First-principles data

According to DFT-PBEsol, Sc2In2GaN5 in R-3m has a lowest optical phonon frequency at Γ (imaginary shown as negative) of 77.92 cm-1, a direction-averaged optical dielectric constant of 9.391 and a static refractive index n(0) averaged over directions of 3.064. At the DFT-PBEsol level, PbGeTe4 in I422 ((001) in-plane biaxial strain of +1%) shows a lowest optical phonon frequency at Γ (imaginary shown as negative) of -91.71 cm-1. At the DFT-PBEsol level, SnPb3S3Se in R3m shows a lowest optical phonon frequency at Γ (imaginary shown as negative) of 34.99 cm-1. At the SevenNet-0 (machine-learned potential) level, Mg4LiAg2 in R-3m shows a lowest optical phonon frequency at Γ (imaginary shown as negative) of 52.24 cm-1. According to HISS, PtRhCu2 in Cmmm has a lowest optical phonon frequency at Γ (imaginary shown as negative) of 29.78 cm-1. At the hybrid DFT (HSE06) level, Sr2Ir2AlSi in P4mm ((001) in-plane biaxial strain of -3%) shows a lowest optical phonon frequency at Γ (imaginary shown as negative) of 96.17 cm-1. At the DFT (r2SCAN) level, Ag3Cd2BiO6 in C2/m ((010) in-plane biaxial strain of -3%) shows a lowest optical phonon frequency at Γ (imaginary shown as negative) of 33.82 cm-1. According to DFT (LDA), NiAs-type scandium monotelluride has a lowest optical phonon frequency at Γ (imaginary shown as negative) of 124.8 cm-1. According to hybrid DFT (HSE06), ZrTi2AgN in P4/mmm (+2% strain applied along the [110] axis) has a lowest optical phonon frequency at Γ (imaginary shown as negative) of 117.8 cm-1. At the DFT-PBEsol level, CaLaPtCu in Amm2 shows a lowest optical phonon frequency at Γ (imaginary shown as negative) of 84.63 cm-1. According to HSE06+D3(BJ), tungsten thiotetrachloride in P-1 has a lowest optical phonon frequency at Γ (imaginary shown as negative) of 43.58 cm-1. At the Stillinger-Weber (force field) level, Cd2Zn2Se3Te in C2 shows a lowest optical phonon frequency at Γ (imaginary shown as negative) of 97.73 cm-1.